Simulation summary

| Formula | Case | Theory | Remark | Result |
|---|---|---|---|---|
| Cu<sub>2</sub>O(100) with 5.6 bridging OH/nm² (model of native copper oxide) | reaction O-H* + HfCpCl3 → O-HfCl3* + CpH (HfCpCl3 = trichloro(cyclopentadienyl)hafnium), 1.43 nm² supercell | optB88-vdW//r²SCAN+rVV10 | r2SCAN+rVV10 missed its lab check on barriers; includes a rearrangement of the surface | activation energy E<sub>a</sub> referenced to the adsorbed state 0.96 eV |
| InP (indium monophosphide) | Bi<sub>P</sub> center, electrically neutral, 1x10^20 defects/cc | HSE06 (partly with r²SCAN force constants) + T-matrix and Boltzmann transport | the same calculation in r2SCAN missed its lab check | mean rate of pure mass-difference scattering of phonons by defects at 0.5 THz 0.12 ns⁻¹; mean rate of pure mass-difference scattering of phonons by defects at 1 THz 3.9 ns⁻¹; mean rate of pure mass-difference scattering of phonons by defects at 1.5 THz 75 ns⁻¹; mean rate of pure mass-difference scattering of phonons by defects at 2 THz 32 ns⁻¹; mean rate of pure mass-difference scattering of phonons by defects at 3 THz 16 ns⁻¹ |
| bare TiN(100) | bis(ethylbenzene)molybdenum adsorbed on a full inhibitor layer of 3-hexyne (bound by hexyne → C6H9* + ½ H2; 2.8 per nm²), less one molecule per cell,, 1.78 nm² cell, gas at 10 Pa | transition-state theory on optB88-vdW//r²SCAN+rVV10 | not checked against measurements; a structure isn't fully relaxed; with estimated vibrations | log₁₀ of the equilibrium fractional surface coverage of the undissociated molecule at 250 °C, reactions excluded -3.7 |
| α-cristobalite SiO2(101) with 4.9 single silanols per nm² | W atom (in Cl3HOW; bonded to O and 3 Cl, and to 2 O of the surface) of the adsorbed product of the step O-WCl4* + H2O → O-WCl3(OH)* + HCl (earlier: WCl5 binds at O-H and loses Cl as HCl), coverage 0.61 per nm² | r²SCAN+rVV10 | the product may have lower forms | internuclear distance of the tungsten-oxygen bond 1.85 angstrom; distance from W to its nearest bonded Cl neighbour 2.26 angstrom; longest W–Cl bond length 2.43 angstrom; shortest W(adsorbate)–O(surface) bond length 1.87 angstrom; d<sub>max</sub>(W–O) to the surface 2.30 angstrom; z coordinate relative to the highest non-hydrogen atom of the slab without adsorbate 1.2 angstrom |